First-principles data

Calculations on AuAlSe2 (space group Ibam, no. 72) with r2SCAN+rVV10 yield an energy above the hull (EAH) of 1 meV atom⁻¹, an E_coh per atom of 3.88 eV/atom, a crystal density of 6.60 g cm⁻³ and a ΔEf with SOC of -0.629 eV/atom.